First-principles data

With r²SCAN, we obtain for Sc2Ni2Bi (space group P4/mbm, No. 127) a Sc 3d partial density of states at the Fermi level per eV per Sc atom of 0.73, a Ni 3d partial density of states at the Fermi level per eV per Ni atom of 0.39, a Bi 6s partial density of states at the Fermi level per eV per Bi atom of 0.041 and a Bi 6p partial density of states at the Fermi level per eV per Bi atom of 0.30.
With r²SCAN, we obtain for V5Rh6Si (space group Immm, No. 71) an average QTAIM charge of V of 1.06 e, an average QTAIM charge of Rh of -1.00 e and an average QTAIM charge of Si of 0.69 e.